Simulation summary

Ti2GaC0.5N0.5 [P6_3/mmc, No. 194], statistically disordered mixed crystal / DFT-r2SCAN / average first-neighbour Ti–C interatomic distance 2.10 angstrom / average first-neighbour Ti–N interatomic distance 2.08 angstrom
Ag0.492Rh0.508 [Fm-3m], random alloy / DFT-r2SCAN / average NN distance d(Ag–Ag) 2.80 angstrom / average first-neighbour Ag–Rh interatomic distance 2.82 angstrom / average NN distance d(Rh–Rh) 2.73 angstrom
Gd0.625Lu0.375TaO4 [P2/c, No. 13], statistically disordered mixed crystal / DFT-r2SCAN / average first-neighbour Lu–O interatomic distance 2.35 angstrom / average first-neighbour Gd–O interatomic distance 2.40 angstrom
CdGeP1.792As0.208 [I-42d, No. 122], statistically disordered mixed crystal / r2SCAN+rVV10 / average first-neighbour Cd–As interatomic distance 2.62 angstrom / average first-neighbour Cd–P interatomic distance 2.55 angstrom / average first-neighbour Ge–As interatomic distance 2.41 angstrom / average first-neighbour Ge–P interatomic distance 2.33 angstrom
Cu0.5Ag0.5GaO2 [R-3m, No. 166], statistically disordered mixed crystal / DFT-r2SCAN / average first-neighbour Ag–O interatomic distance 2.06 angstrom / average first-neighbour Cu–O interatomic distance 1.89 angstrom
Ni0.25Co0.75Ta2O6 [P42/mnm], random alloy / r2SCAN+U / average first-neighbour Ni–O interatomic distance 2.09 angstrom / average first-neighbour Co–O interatomic distance 2.11 angstrom
Bi2Te2Se0.867S0.133 [R-3m, No. 166], statistically disordered mixed crystal / r2SCAN+rVV10 / average first-neighbour Bi–Se interatomic distance 3.09 angstrom / average first-neighbour Bi–S interatomic distance 3.04 angstrom
Ti2In0.25Ga0.75N [P6_3/mmc, No. 194], statistically disordered mixed crystal / DFT-r2SCAN / average first-neighbour Ti–In interatomic distance 2.86 angstrom / average first-neighbour Ti–Ga interatomic distance 2.81 angstrom / average NN distance d(In–In) 3.07 angstrom / average first-neighbour In–Ga interatomic distance 3.03 angstrom / average NN distance d(Ga–Ga) 2.99 angstrom
Ba2Ta7.5Nb7.5O32 [R-3], random alloy / DFT-r2SCAN / average first-neighbour Ta–O interatomic distance 2.03 angstrom / average first-neighbour Nb–O interatomic distance 2.05 angstrom
La0.5Y0.5CoO3 [Pnma, No. 62], statistically disordered mixed crystal / r2SCAN+U / average first-neighbour Y–O interatomic distance 2.44 angstrom / average first-neighbour La–O interatomic distance 2.55 angstrom
Ca0.511Sn0.489Te [Fm-3m, No. 225], statistically disordered mixed crystal / r2SCAN+rVV10 / average first-neighbour Sn–Te interatomic distance 3.18 angstrom / average first-neighbour Ca–Te interatomic distance 3.18 angstrom
AgAl0.367In0.633O2 [R-3m, No. 166], statistically disordered mixed crystal / DFT-r2SCAN / average first-neighbour In–O interatomic distance 2.17 angstrom / average first-neighbour Al–O interatomic distance 1.95 angstrom
TiVGeC [P6_3/mmc, No. 194], statistically disordered mixed crystal / DFT-r2SCAN / average first-neighbour Ti–C interatomic distance 2.11 angstrom / average first-neighbour V–C interatomic distance 2.05 angstrom
Fe0.75Y0.25Pd3 [Pm-3m], random alloy / DFT-r2SCAN / average first-neighbour Fe–Pd interatomic distance 2.75 angstrom / average first-neighbour Y–Pd interatomic distance 2.84 angstrom
Ta0.25Nb0.75As [I4_1md, No. 109], statistically disordered mixed crystal / DFT-r2SCAN / average first-neighbour Nb–As interatomic distance 2.63 angstrom / average first-neighbour Ta–As interatomic distance 2.62 angstrom
Pd1.5Co0.5MnAl [Fm-3m, No. 225], statistically disordered mixed crystal / DFT-r2SCAN / average first-neighbour Co–Mn interatomic distance 2.57 angstrom / average first-neighbour Co–Al interatomic distance 2.59 angstrom / average first-neighbour Pd–Mn interatomic distance 2.65 angstrom / average first-neighbour Pd–Al interatomic distance 2.64 angstrom
Nb3Te0.5Rh0.5 [Pm-3n], random alloy / DFT-r2SCAN / average first-neighbour Nb–Te interatomic distance 2.94 angstrom / average first-neighbour Nb–Rh interatomic distance 2.89 angstrom
CuAl0.75In0.25Te2 [I-42d, No. 122], statistically disordered mixed crystal / r2SCAN+rVV10 / average first-neighbour In–Te interatomic distance 2.79 angstrom / average first-neighbour Al–Te interatomic distance 2.64 angstrom
LaPt0.75Cu0.25Ge2 [Cmcm, No. 63], statistically disordered mixed crystal / DFT-r2SCAN / average first-neighbour Cu–Ge interatomic distance 2.48 angstrom / average first-neighbour Pt–Ge interatomic distance 2.52 angstrom
Ca0.767Sc0.233S [Fm-3m, No. 225], statistically disordered mixed crystal / DFT-r2SCAN / average first-neighbour Sc–S interatomic distance 2.70 angstrom / average first-neighbour Ca–S interatomic distance 2.81 angstrom
V0.375Ge0.625S [Pnma, No. 62], statistically disordered mixed crystal / r2SCAN+rVV10 / average first-neighbour Ge–S interatomic distance 2.69 angstrom / average first-neighbour V–S interatomic distance 2.58 angstrom
In0.875V0.125N [P63mc], random alloy / DFT-r2SCAN / average first-neighbour In–N interatomic distance 2.17 angstrom / average first-neighbour V–N interatomic distance 1.99 angstrom
Cd0.75Fe0.25Se [P63mc], random alloy / r2SCAN+rVV10 / average first-neighbour Cd–Se interatomic distance 2.64 angstrom / average first-neighbour Fe–Se interatomic distance 2.46 angstrom
Zn0.375Ni0.625WO4 [P2/c, No. 13], statistically disordered mixed crystal / r2SCAN+U / average first-neighbour Ni–O interatomic distance 2.07 angstrom / average first-neighbour Zn–O interatomic distance 2.09 angstrom